Relaxed structures from a DFT study of C on Si's site at the C core of the basal 90° Shockley partial in SiC (P63mc)

They can include metastable forms and reference structures, such as a clean host or a free molecule. Learned potentials proposed many of the starting structures, and made any amorphous part.

The defect in the dipole's cell (C449Si447, charge +1, net moment 1 μB), relaxed in r2SCAN:
896
Lattice="19.5304 -20.1947 -1.4829 17.7455 20.1947 1.5496 0 0 12.3107" pbc="T T T"
Si 5.386 -2.249 -0.059
C 19.1 -17.97 -0.035
Si 20.901 -17.346 -0.035
C 20.982 -15.452 -0.01
C 15.687 -15.423 -0.015
Si 17.463 -14.799 -0.009
Si 22.776 -14.83 -0.003
C 17.498 -12.907 0.012
C 22.813 -12.924 0.023
Si 15.736 -12.272 0.013
Si 21.041 -12.288 0.021
Si 26.389 -12.322 0.047
C 10.427 -10.412 0.022
C 15.734 -10.394 0.032
C 21.051 -10.392 0.04
Si 13.961 -9.775 0.031
Si 19.271 -9.76 0.04
Si 24.619 -9.753 0.049
C 8.646 -7.95 0.001
C 13.938 -7.897 0.049
Si 10.414 -7.346 0.038
C 31.813 -5.317 0.026
Si 6.955 -4.824 -0.004
Si 28.179 -4.587 0.035
C 33.734 -2.811 -0.009
C 28.169 -2.609 0
Si 31.966 -2.155 -0.023
C 26.398 -10.401 0.052
C 19.248 -7.863 0.059
C 24.615 -7.834 0.064
C 29.973 -7.828 0.051
Si 15.693 -7.256 0.058
Si 21.02 -7.232 0.065
Si 26.398 -7.185 0.066
C 10.4 -5.495 0.064
C 15.64 -5.373 0.084
C 20.966 -5.339 0.087
C 26.383 -5.26 0.08
Si 12.128 -4.818 0.085
Si 17.387 -4.727 0.089
Si 22.735 -4.696 0.094
C 7.12 -2.925 0.092
C 12.046 -2.936 0.145
C 17.271 -2.834 0.114
C 22.622 -2.8 0.123
Si 15.472 -2.218 0.124
Si 20.791 -2.189 0.118
Si 26.231 -2.088 0.13
C 20.582 -0.304 0.137
Si 18.769 0.324 0.128
Si 10.274 -2.416 0.158
C 15.251 -0.333 0.152
Si 13.42 0.279 0.199
Si 24.047 0.376 0.19
C 25.861 -0.222 0.3
C 9.844 -0.61 0.48
C 8.245 -0.757 1.133
C 29.6 -0.198 1.303
C 4.435 -2.871 1.446
C 7.926 -2.409 1.424
Si 2.717 -2.21 1.449
C 2.928 -0.316 1.412
Si 4.756 0.295 1.366
Si 31.411 0.394 1.429
C 4.935 2.182 1.432
Si 6.78 2.749 1.447
Si 18.246 -17.331 1.506
C 23.656 -15.474 1.533
C 18.327 -15.441 1.527
Si 14.834 -14.772 1.527
Si 20.111 -14.812 1.532
C 14.855 -12.891 1.549
Si 13.091 -12.266 1.55
Si 7.765 -7.358 1.535
C 7.776 -5.517 1.516
C 30.995 -2.759 1.529
Si 34.67 -2.187 1.524
Si 29.204 -2.064 1.501
C 34.873 -0.291 1.489
Si 36.683 0.334 1.5
C 31.584 2.278 1.499
Si 33.362 2.886 1.511
Si 28.168 3.027 1.526
C 6.821 4.663 1.497
C 28.179 4.871 1.54
Si 29.949 5.457 1.538
Si 10.43 10.433 1.544
C 15.802 12.31 1.529
C 21.105 12.29 1.532
Si 17.587 12.933 1.526
Si 22.878 12.898 1.534
Si 12.243 12.971 1.528
C 17.647 14.826 1.504
C 22.923 14.779 1.513
Si 14.101 15.483 1.502
Si 19.44 15.454 1.499
C 19.559 17.351 1.469
Si 17.815 17.996 1.468
C 25.488 -12.952 1.578
C 20.15 -12.913 1.555
Si 18.383 -12.282 1.555
Si 23.712 -12.3 1.568
C 13.085 -10.402 1.566
C 18.387 -10.393 1.574
C 23.724 -10.393 1.584
Si 11.31 -9.8 1.563
Si 16.612 -9.762 1.575
Si 21.941 -9.757 1.583
Si 27.291 -9.754 1.595
C 11.298 -7.939 1.573
C 16.586 -7.873 1.594
C 21.927 -7.852 1.601
C 27.295 -7.823 1.601
Si 13.05 -7.294 1.589
Si 18.349 -7.242 1.601
Si 23.705 -7.214 1.606
Si 29.08 -7.178 1.589
C 13.013 -5.422 1.616
C 18.292 -5.354 1.624
C 23.664 -5.312 1.626
C 29.092 -5.24 1.576
Si 9.5 -4.888 1.589
Si 14.745 -4.75 1.626
Si 20.05 -4.715 1.63
Si 25.444 -4.652 1.63
Si 30.924 -4.665 1.562
C 9.356 -3.029 1.631
C 10.513 2.078 1.649
C 15.939 2.202 1.65
C 21.252 2.23 1.645
C 26.434 2.389 1.637
Si 12.304 2.766 1.649
Si 17.701 2.838 1.64
Si 22.986 2.882 1.644
C 12.237 4.669 1.605
C 17.616 4.727 1.611
C 22.923 4.762 1.609
Si 8.626 5.278 1.563
Si 14.02 5.33 1.604
Si 19.379 5.367 1.606
Si 24.663 5.436 1.594
C 8.636 7.213 1.556
C 13.992 7.238 1.579
C 19.341 7.26 1.582
C 24.644 7.303 1.576
C 29.953 7.323 1.558
Si 12.203 7.86 1.57
Si 17.559 7.881 1.578
Si 22.869 7.898 1.577
Si 28.18 7.927 1.561
C 12.207 9.776 1.55
C 17.552 9.772 1.556
C 22.857 9.768 1.56
Si 15.777 10.407 1.55
Si 21.091 10.402 1.554
Si 26.396 10.384 1.562
C 14.638 -2.857 1.659
C 19.932 -2.82 1.654
C 25.354 -2.748 1.666
Si 12.85 -2.256 1.676
Si 18.12 -2.201 1.654
Si 23.487 -2.162 1.667
C 17.921 -0.316 1.668
C 23.23 -0.28 1.717
Si 16.103 0.31 1.681
Si 21.419 0.34 1.679
C 12.564 -0.375 1.76
Si 10.684 0.179 1.893
Si 26.613 0.549 1.874
Si 7.472 0.153 2.747
C 7.108 -2.907 2.815
Si 28.843 0.556 2.814
Si 5.375 -2.244 2.931
C 5.608 -0.357 2.878
C 19.101 -17.97 3.043
Si 20.902 -17.346 3.044
Si 6.954 -4.812 3.004
C 32.225 -0.264 2.98
Si 2.073 0.321 2.959
Si 34.035 0.352 3.024
C 7.687 2.073 2.963
C 2.238 2.212 2.983
C 34.202 2.24 3.048
C 29.008 2.396 3.043
Si 4.055 2.824 2.978
Si 30.77 2.951 3.045
Si 5.931 5.324 3.036
C 14.977 14.842 3.044
C 20.293 14.811 3.043
Si 22.073 15.431 3.038
Si 16.782 15.466 3.039
C 16.897 17.365 3.013
C 20.982 -15.452 3.068
C 15.688 -15.423 3.063
Si 17.463 -14.799 3.069
Si 22.777 -14.829 3.075
C 17.498 -12.907 3.09
C 22.814 -12.924 3.101
Si 15.736 -12.272 3.091
Si 21.041 -12.288 3.099
Si 26.389 -12.321 3.124
C 10.427 -10.412 3.098
C 15.734 -10.394 3.109
C 21.051 -10.392 3.117
C 26.398 -10.401 3.13
Si 13.961 -9.774 3.109
Si 19.271 -9.76 3.118
Si 24.618 -9.753 3.127
C 8.646 -7.949 3.08
C 13.938 -7.897 3.126
C 19.248 -7.863 3.137
C 24.615 -7.834 3.142
C 29.973 -7.828 3.129
Si 10.412 -7.341 3.104
Si 15.693 -7.256 3.136
Si 21.02 -7.232 3.143
Si 26.398 -7.185 3.144
C 10.397 -5.485 3.12
C 31.813 -5.317 3.104
Si 28.179 -4.587 3.113
C 33.734 -2.811 3.07
C 28.169 -2.609 3.078
Si 31.966 -2.155 3.055
Si 9.542 2.68 3.14
C 9.527 4.617 3.12
C 14.936 4.709 3.149
C 25.547 4.833 3.134
C 30.811 4.819 3.072
Si 11.319 5.291 3.134
Si 16.709 5.354 3.144
Si 22.03 5.385 3.144
Si 27.301 5.472 3.09
C 11.31 7.216 3.111
C 16.672 7.252 3.12
C 21.997 7.27 3.12
C 27.295 7.33 3.098
Si 9.53 7.859 3.095
Si 14.884 7.872 3.114
Si 20.22 7.887 3.118
Si 25.519 7.918 3.111
C 9.537 9.784 3.083
C 14.883 9.772 3.093
C 20.209 9.772 3.097
C 25.511 9.777 3.103
Si 13.105 10.414 3.087
Si 18.439 10.406 3.091
Si 23.736 10.389 3.097
C 13.127 12.328 3.069
C 18.46 12.302 3.069
C 23.738 12.259 3.077
Si 14.922 12.943 3.065
Si 20.238 12.923 3.066
C 15.639 -5.373 3.16
C 20.966 -5.339 3.164
C 26.383 -5.26 3.157
Si 12.125 -4.812 3.151
Si 17.387 -4.726 3.166
Si 22.735 -4.696 3.172
C 12.037 -2.928 3.184
C 17.27 -2.834 3.191
C 22.622 -2.8 3.201
Si 10.261 -2.394 3.202
Si 15.471 -2.217 3.198
Si 20.791 -2.189 3.195
Si 26.231 -2.088 3.208
C 15.25 -0.332 3.227
C 20.582 -0.304 3.214
Si 18.769 0.324 3.205
C 13.245 2.171 3.2
C 18.607 2.216 3.183
C 23.87 2.262 3.189
Si 15.019 2.818 3.184
Si 20.357 2.853 3.179
Si 25.57 2.976 3.174
C 20.277 4.738 3.15
Si 13.419 0.28 3.273
Si 24.047 0.376 3.268
C 25.861 -0.222 3.378
C 9.877 -0.561 3.533
C 8.301 -0.551 4.194
C 29.601 -0.198 4.381
Si 4.757 0.291 4.444
C 4.477 -2.873 4.501
Si 7.896 -2.381 4.471
Si 2.736 -2.214 4.516
C 2.931 -0.319 4.489
Si 31.411 0.394 4.507
C 4.937 2.18 4.508
Si 6.781 2.753 4.515
C 19.559 17.351 4.545
Si 17.815 17.996 4.547
C 18.003 19.892 4.521
Si 18.246 -17.331 4.585
C 23.657 -15.475 4.61
C 18.327 -15.441 4.605
Si 14.833 -14.772 4.605
Si 20.111 -14.812 4.61
C 14.855 -12.891 4.626
C 20.15 -12.914 4.633
Si 13.09 -12.265 4.627
Si 18.383 -12.281 4.633
Si 23.713 -12.3 4.646
C 13.084 -10.4 4.643
Si 11.31 -9.797 4.638
C 11.295 -7.934 4.645
Si 7.763 -7.334 4.605
C 7.775 -5.472 4.579
Si 30.924 -4.665 4.64
C 30.996 -2.759 4.607
Si 34.671 -2.187 4.603
Si 29.204 -2.064 4.579
C 34.873 -0.291 4.567
Si 36.684 0.334 4.578
C 31.584 2.278 4.577
Si 33.362 2.886 4.589
Si 28.168 3.027 4.603
C 6.822 4.666 4.572
C 28.179 4.871 4.618
Si 8.627 5.28 4.64
Si 29.949 5.457 4.616
C 8.636 7.214 4.634
C 29.953 7.323 4.635
Si 12.204 7.861 4.648
Si 28.179 7.928 4.638
C 12.207 9.776 4.628
C 17.552 9.772 4.634
C 22.857 9.769 4.639
Si 10.43 10.433 4.621
Si 15.777 10.407 4.628
Si 21.091 10.403 4.632
Si 26.396 10.385 4.642
C 15.802 12.311 4.607
C 21.106 12.292 4.609
Si 17.587 12.933 4.603
Si 22.879 12.901 4.608
Si 12.243 12.971 4.605
C 17.647 14.826 4.582
C 22.924 14.784 4.58
Si 14.101 15.483 4.58
Si 19.44 15.454 4.576
C 25.488 -12.952 4.656
C 18.387 -10.393 4.652
C 23.724 -10.393 4.662
Si 16.612 -9.762 4.652
Si 21.941 -9.757 4.661
Si 27.291 -9.754 4.672
C 16.585 -7.873 4.672
C 21.927 -7.852 4.679
C 27.295 -7.823 4.679
Si 13.048 -7.291 4.664
Si 18.349 -7.242 4.679
Si 23.705 -7.214 4.684
Si 29.08 -7.178 4.667
C 13.009 -5.417 4.688
C 18.291 -5.354 4.701
C 23.664 -5.312 4.704
C 29.092 -5.24 4.654
Si 9.538 -4.904 4.671
Si 14.743 -4.749 4.701
Si 20.05 -4.715 4.708
Si 25.444 -4.652 4.707
C 9.555 -3.078 4.737
C 14.631 -2.857 4.729
C 19.931 -2.82 4.731
C 25.354 -2.748 4.744
Si 12.84 -2.259 4.744
Si 18.119 -2.201 4.731
Si 23.487 -2.162 4.745
C 17.92 -0.316 4.745
C 10.509 2.084 4.729
C 15.939 2.202 4.728
C 21.252 2.23 4.723
C 26.434 2.389 4.715
Si 12.302 2.768 4.726
Si 17.7 2.838 4.717
Si 22.986 2.881 4.721
C 12.237 4.67 4.683
C 17.616 4.726 4.688
C 22.923 4.763 4.687
Si 14.02 5.33 4.681
Si 19.379 5.367 4.684
Si 24.663 5.436 4.672
C 13.992 7.239 4.656
C 19.34 7.26 4.66
C 24.644 7.303 4.654
Si 17.558 7.881 4.655
Si 22.868 7.898 4.656
C 12.568 -0.377 4.838
C 23.23 -0.28 4.795
Si 16.102 0.309 4.758
Si 21.419 0.34 4.757
Si 10.698 0.187 4.971
Si 26.613 0.549 4.952
Si 7.49 0.205 5.83
Si 28.843 0.556 5.891
C 7.015 -2.975 6.044
Si 5.34 -2.249 6.045
C 5.619 -0.358 5.955
Si 2.075 0.319 6.037
C 19.102 -17.971 6.121
Si 20.903 -17.347 6.121
C 20.983 -15.453 6.145
C 15.687 -15.422 6.14
Si 17.463 -14.799 6.146
Si 6.934 -4.846 6.111
C 33.736 -2.811 6.148
Si 31.967 -2.155 6.133
C 32.225 -0.264 6.058
Si 34.035 0.352 6.101
C 7.685 2.101 6.05
C 2.24 2.211 6.06
C 34.202 2.24 6.126
C 29.008 2.396 6.121
Si 4.057 2.823 6.056
Si 30.769 2.951 6.123
C 30.811 4.82 6.149
Si 5.932 5.324 6.114
C 13.127 12.328 6.147
C 18.461 12.302 6.146
Si 14.922 12.943 6.142
Si 20.238 12.923 6.143
C 14.977 14.842 6.122
C 20.298 14.812 6.118
Si 22.083 15.428 6.111
Si 16.782 15.465 6.117
C 16.897 17.364 6.092
Si 22.778 -14.831 6.154
C 17.497 -12.907 6.168
C 22.814 -12.925 6.179
Si 15.735 -12.272 6.168
Si 21.042 -12.288 6.176
Si 26.389 -12.323 6.203
C 10.426 -10.408 6.175
C 15.733 -10.393 6.187
C 21.051 -10.392 6.195
C 26.398 -10.402 6.208
Si 13.96 -9.773 6.186
Si 19.271 -9.76 6.195
Si 24.619 -9.753 6.205
C 8.643 -7.94 6.154
C 13.936 -7.895 6.202
C 19.248 -7.863 6.215
C 24.615 -7.834 6.22
C 29.973 -7.828 6.207
Si 10.415 -7.349 6.186
Si 15.692 -7.255 6.212
Si 21.02 -7.232 6.221
Si 26.398 -7.185 6.221
C 10.407 -5.501 6.208
C 15.638 -5.372 6.236
C 20.966 -5.339 6.242
C 26.383 -5.26 6.235
C 31.813 -5.317 6.182
Si 12.133 -4.814 6.234
Si 17.386 -4.726 6.243
Si 22.735 -4.696 6.249
Si 28.179 -4.587 6.191
C 28.169 -2.609 6.156
Si 9.544 2.69 6.22
C 9.528 4.623 6.198
C 14.936 4.709 6.227
C 20.277 4.738 6.228
C 25.547 4.834 6.212
Si 11.32 5.294 6.212
Si 16.709 5.354 6.222
Si 22.029 5.385 6.222
Si 27.301 5.473 6.168
C 11.311 7.218 6.189
C 16.672 7.252 6.198
C 21.997 7.269 6.198
C 27.295 7.33 6.176
Si 9.53 7.86 6.173
Si 14.885 7.872 6.192
Si 20.22 7.887 6.195
Si 25.519 7.919 6.188
C 9.537 9.785 6.161
C 14.883 9.772 6.17
C 20.209 9.771 6.174
C 25.51 9.777 6.181
Si 13.105 10.414 6.164
Si 18.439 10.406 6.168
Si 23.738 10.393 6.173
C 23.74 12.267 6.153
C 12.076 -2.931 6.282
C 17.268 -2.834 6.266
C 22.621 -2.8 6.279
Si 10.313 -2.402 6.304
Si 15.468 -2.218 6.274
Si 20.789 -2.189 6.273
Si 26.231 -2.088 6.286
C 15.251 -0.334 6.305
C 20.581 -0.304 6.292
Si 18.768 0.323 6.283
Si 24.047 0.376 6.346
C 13.244 2.169 6.277
C 18.607 2.215 6.26
C 23.87 2.262 6.267
Si 15.018 2.817 6.261
Si 20.356 2.853 6.256
Si 25.57 2.976 6.251
Si 13.422 0.277 6.351
C 25.86 -0.222 6.456
C 9.892 -0.572 6.61
C 8.306 -0.559 7.262
C 29.601 -0.198 7.458
Si 4.761 0.291 7.523
C 4.449 -2.874 7.603
Si 7.89 -2.39 7.594
Si 2.724 -2.214 7.606
C 2.932 -0.319 7.568
C 34.875 -0.292 7.645
Si 31.411 0.394 7.584
C 4.938 2.181 7.588
Si 6.779 2.762 7.599
C 19.571 17.351 7.618
Si 17.822 17.995 7.622
C 18.006 19.891 7.599
Si 18.246 -17.331 7.661
C 23.657 -15.476 7.69
C 18.327 -15.441 7.682
Si 14.834 -14.772 7.683
Si 20.111 -14.812 7.687
C 25.489 -12.955 7.736
C 14.855 -12.891 7.704
C 20.15 -12.914 7.71
Si 13.091 -12.266 7.705
Si 18.382 -12.281 7.71
Si 23.713 -12.301 7.724
C 13.085 -10.401 7.721
C 18.386 -10.393 7.73
C 23.725 -10.393 7.739
Si 11.31 -9.8 7.718
Si 16.611 -9.762 7.73
Si 21.942 -9.757 7.738
C 11.297 -7.94 7.727
C 16.584 -7.872 7.749
Si 7.763 -7.342 7.689
Si 13.049 -7.293 7.744
Si 29.08 -7.178 7.744
C 7.775 -5.486 7.671
C 29.092 -5.24 7.731
Si 30.924 -4.665 7.718
C 30.996 -2.759 7.685
Si 34.675 -2.187 7.68
Si 29.204 -2.064 7.656
Si 36.685 0.333 7.656
C 31.584 2.278 7.654
Si 33.362 2.887 7.667
Si 28.168 3.027 7.681
C 6.821 4.67 7.653
C 28.179 4.871 7.696
Si 8.627 5.281 7.719
Si 24.663 5.436 7.75
Si 29.948 5.458 7.693
C 8.636 7.214 7.712
C 13.992 7.238 7.734
C 19.34 7.259 7.737
C 24.644 7.304 7.731
C 29.952 7.324 7.713
Si 12.204 7.861 7.726
Si 17.558 7.881 7.733
Si 22.869 7.899 7.733
Si 28.179 7.93 7.716
C 12.207 9.776 7.706
C 17.552 9.772 7.711
C 22.857 9.77 7.715
Si 10.43 10.433 7.699
Si 15.777 10.407 7.706
Si 21.089 10.4 7.709
Si 26.394 10.39 7.717
C 15.802 12.311 7.684
C 21.101 12.286 7.687
Si 17.588 12.933 7.681
Si 22.872 12.892 7.687
Si 12.243 12.971 7.683
C 17.65 14.827 7.659
C 22.91 14.767 7.662
Si 14.102 15.483 7.657
Si 19.443 15.453 7.653
Si 27.291 -9.754 7.75
C 21.927 -7.852 7.756
C 27.296 -7.823 7.756
Si 18.348 -7.242 7.756
Si 23.705 -7.214 7.762
C 13.013 -5.421 7.77
C 18.29 -5.353 7.779
C 23.664 -5.312 7.782
Si 9.539 -4.914 7.751
Si 14.746 -4.75 7.781
Si 20.049 -4.715 7.785
Si 25.444 -4.652 7.785
C 9.555 -3.086 7.814
C 14.645 -2.858 7.814
C 19.93 -2.821 7.809
C 25.354 -2.748 7.822
Si 12.861 -2.259 7.833
Si 18.117 -2.202 7.809
Si 23.487 -2.162 7.822
C 17.919 -0.316 7.824
Si 16.101 0.308 7.837
Si 21.419 0.34 7.835
C 10.509 2.083 7.808
C 15.938 2.201 7.805
C 21.252 2.23 7.8
C 26.434 2.389 7.792
Si 12.303 2.767 7.804
Si 17.7 2.837 7.795
Si 22.986 2.882 7.799
C 12.237 4.67 7.761
C 17.615 4.726 7.766
C 22.923 4.763 7.764
Si 14.02 5.33 7.759
Si 19.378 5.367 7.762
C 12.573 -0.378 7.919
C 23.23 -0.28 7.872
Si 10.702 0.185 8.049
Si 26.613 0.549 8.029
Si 7.493 0.201 8.911
C 5.621 -0.361 9.034
Si 28.842 0.556 8.968
Si 5.343 -2.252 9.137
C 32.225 -0.264 9.135
Si 2.076 0.318 9.116
C 7.686 2.096 9.13
C 2.241 2.21 9.139
Si 4.059 2.822 9.136
C 19.101 -17.97 9.198
Si 20.902 -17.346 9.198
C 20.982 -15.452 9.223
C 15.687 -15.423 9.218
Si 17.463 -14.799 9.224
Si 22.777 -14.83 9.231
C 17.497 -12.907 9.245
Si 15.736 -12.272 9.246
C 8.643 -7.942 9.237
Si 6.935 -4.848 9.203
C 7.018 -2.977 9.173
C 33.736 -2.811 9.224
C 28.169 -2.609 9.233
Si 31.967 -2.155 9.21
Si 34.035 0.352 9.178
C 34.202 2.24 9.203
C 29.008 2.396 9.198
Si 30.769 2.951 9.2
C 30.811 4.82 9.227
Si 5.933 5.32 9.196
Si 27.301 5.474 9.245
C 9.537 9.784 9.239
C 14.883 9.772 9.248
Si 13.106 10.414 9.242
Si 18.439 10.405 9.246
C 13.128 12.328 9.225
C 18.459 12.301 9.224
C 23.738 12.263 9.232
Si 14.922 12.944 9.22
Si 20.236 12.921 9.222
C 14.979 14.842 9.199
C 20.294 14.809 9.198
Si 22.075 15.424 9.194
Si 16.785 15.465 9.195
C 16.905 17.364 9.169
C 22.813 -12.924 9.256
Si 21.041 -12.288 9.254
Si 26.389 -12.322 9.281
C 10.426 -10.409 9.255
C 15.733 -10.394 9.264
C 21.051 -10.392 9.273
C 26.398 -10.402 9.286
Si 13.96 -9.774 9.264
Si 19.271 -9.76 9.273
Si 24.619 -9.753 9.283
C 13.936 -7.896 9.282
C 19.248 -7.863 9.292
C 24.615 -7.834 9.297
C 29.973 -7.828 9.284
Si 10.416 -7.352 9.267
Si 15.692 -7.256 9.292
Si 21.02 -7.232 9.298
Si 26.398 -7.185 9.299
C 10.408 -5.505 9.289
C 15.638 -5.372 9.317
C 20.966 -5.339 9.319
C 26.383 -5.26 9.313
C 31.813 -5.317 9.259
Si 12.134 -4.816 9.314
Si 17.386 -4.727 9.323
Si 22.735 -4.696 9.327
Si 28.179 -4.587 9.268
C 17.269 -2.834 9.348
C 18.607 2.215 9.338
C 23.87 2.262 9.344
Si 9.544 2.685 9.3
Si 15.017 2.816 9.34
Si 20.356 2.853 9.334
Si 25.57 2.976 9.329
C 9.528 4.62 9.277
C 14.935 4.708 9.304
C 20.277 4.738 9.305
C 25.547 4.834 9.29
Si 11.32 5.292 9.29
Si 16.709 5.353 9.3
Si 22.03 5.386 9.299
C 11.311 7.217 9.267
C 16.672 7.252 9.275
C 21.997 7.27 9.275
C 27.295 7.332 9.253
Si 9.53 7.859 9.252
Si 14.884 7.872 9.27
Si 20.219 7.886 9.273
Si 25.52 7.92 9.266
C 20.208 9.769 9.252
C 25.511 9.779 9.258
Si 23.737 10.391 9.252
C 12.078 -2.933 9.362
C 22.621 -2.8 9.356
Si 10.315 -2.408 9.38
Si 15.47 -2.219 9.359
Si 20.789 -2.189 9.351
Si 26.231 -2.088 9.363
C 15.25 -0.334 9.387
C 20.581 -0.304 9.37
Si 13.419 0.276 9.434
Si 18.768 0.323 9.361
Si 24.047 0.376 9.424
C 13.243 2.168 9.357
C 25.86 -0.222 9.533
C 9.893 -0.578 9.684
C 8.31 -0.565 10.34
C 29.601 -0.198 10.536
C 2.935 -0.321 10.647
Si 4.762 0.287 10.603
Si 18.246 -17.331 10.739
C 4.481 -2.875 10.707
Si 7.903 -2.389 10.717
Si 2.74 -2.216 10.696
Si 29.204 -2.064 10.733
C 34.873 -0.291 10.722
Si 36.684 0.334 10.733
Si 31.411 0.394 10.662
C 4.939 2.176 10.668
C 31.584 2.278 10.732
Si 6.784 2.739 10.687
Si 33.362 2.886 10.744
C 6.824 4.656 10.737
C 17.65 14.826 10.738
C 22.91 14.766 10.743
Si 14.102 15.483 10.735
Si 19.444 15.453 10.734
C 19.573 17.35 10.709
Si 17.823 17.994 10.706
C 18.006 19.891 10.677
C 23.656 -15.475 10.766
C 18.326 -15.441 10.759
Si 14.834 -14.772 10.76
Si 20.11 -14.812 10.765
C 25.488 -12.953 10.812
C 14.855 -12.891 10.781
C 20.15 -12.914 10.788
Si 13.091 -12.266 10.783
Si 18.382 -12.281 10.788
Si 23.713 -12.3 10.801
C 13.085 -10.401 10.799
C 18.387 -10.393 10.807
C 23.724 -10.393 10.817
Si 11.31 -9.799 10.797
Si 16.612 -9.762 10.808
Si 21.941 -9.757 10.816
Si 27.291 -9.754 10.828
C 11.297 -7.938 10.809
C 16.585 -7.873 10.827
C 21.927 -7.852 10.834
C 27.296 -7.823 10.834
Si 7.763 -7.338 10.773
Si 13.049 -7.293 10.823
Si 18.349 -7.242 10.834
Si 23.705 -7.214 10.839
Si 29.08 -7.178 10.822
C 7.774 -5.477 10.762
C 29.092 -5.24 10.809
Si 9.54 -4.915 10.828
Si 30.924 -4.665 10.795
C 30.996 -2.759 10.762
Si 34.671 -2.187 10.757
Si 28.168 3.027 10.759
C 12.235 4.667 10.839
C 17.616 4.726 10.844
C 22.923 4.763 10.842
C 28.179 4.871 10.773
Si 8.627 5.277 10.798
Si 14.019 5.329 10.837
Si 19.379 5.367 10.839
Si 24.663 5.436 10.827
Si 29.949 5.458 10.771
C 8.636 7.212 10.79
C 13.992 7.237 10.812
C 19.34 7.259 10.815
C 24.644 7.304 10.808
C 29.953 7.324 10.791
Si 12.204 7.86 10.803
Si 17.558 7.881 10.811
Si 22.869 7.899 10.811
Si 28.179 7.929 10.794
C 12.207 9.776 10.784
C 17.552 9.772 10.789
C 22.857 9.77 10.794
Si 10.43 10.433 10.777
Si 15.777 10.407 10.783
Si 21.089 10.4 10.788
Si 26.394 10.389 10.797
C 15.802 12.311 10.762
C 21.101 12.286 10.765
Si 17.588 12.933 10.759
Si 22.871 12.891 10.766
Si 12.243 12.971 10.761
C 13.011 -5.421 10.852
C 18.291 -5.354 10.857
C 23.664 -5.312 10.859
Si 14.744 -4.75 10.862
Si 20.05 -4.715 10.863
Si 25.444 -4.652 10.862
C 9.563 -3.09 10.888
C 14.635 -2.859 10.898
C 19.932 -2.821 10.887
C 25.354 -2.748 10.899
Si 12.845 -2.263 10.921
Si 18.12 -2.202 10.888
Si 23.487 -2.162 10.9
C 17.921 -0.316 10.902
C 23.23 -0.28 10.95
Si 16.103 0.309 10.915
Si 21.419 0.34 10.912
C 10.507 2.073 10.89
C 15.939 2.201 10.883
C 21.252 2.23 10.878
C 26.434 2.389 10.87
Si 12.301 2.763 10.883
Si 17.7 2.838 10.873
Si 22.986 2.882 10.877
C 12.564 -0.381 11.003
Si 10.683 0.17 11.134
Si 26.613 0.549 11.107
Si 7.498 0.143 12.01
Si 28.843 0.556 12.046
C 5.618 -0.362 12.115
C 32.225 -0.264 12.213
Si 2.073 0.321 12.192
C 7.696 2.056 12.229
C 2.239 2.212 12.215
Si 4.056 2.823 12.212
C 16.897 17.364 12.246
Si 34.035 0.352 12.256
C 34.202 2.24 12.281
C 29.008 2.396 12.276
Si 30.77 2.951 12.278
C 30.811 4.819 12.304
Si 5.932 5.322 12.272
Si 27.301 5.473 12.323
C 11.31 7.215 12.344
C 27.295 7.33 12.331
Si 9.53 7.859 12.329
Si 14.884 7.871 12.347
Si 25.519 7.918 12.343
C 9.537 9.784 12.316
C 14.883 9.772 12.326
C 20.209 9.77 12.331
C 25.51 9.776 12.336
Si 13.105 10.414 12.32
Si 18.439 10.406 12.324
Si 23.737 10.392 12.33
C 13.127 12.328 12.302
C 18.461 12.302 12.302
C 23.739 12.265 12.311
Si 14.922 12.943 12.298
Si 20.238 12.922 12.3
C 14.977 14.842 12.277
C 20.298 14.812 12.278
Si 22.083 15.426 12.278
Si 16.782 15.465 12.272
C 13.246 2.169 12.433
C 18.607 2.215 12.416
C 23.87 2.262 12.422
Si 9.545 2.679 12.381
Si 15.019 2.818 12.417
Si 20.357 2.853 12.412
Si 25.57 2.976 12.406
C 9.527 4.616 12.355
C 14.936 4.709 12.382
C 20.277 4.738 12.383
C 25.547 4.834 12.367
Si 11.319 5.29 12.368
Si 16.709 5.354 12.378
Si 22.03 5.385 12.377
C 16.672 7.252 12.353
C 21.997 7.269 12.353
Si 20.22 7.887 12.351
C 18.004 19.892 13.754
